Calculated properties

LDA gives MgSiAs2 in Cm, #8 an atomic volume of 23.3 Å³ per atom.
WC gives CdSrO2 in P4/mmm, #123 an atomic volume of 15.4 Å³ per atom.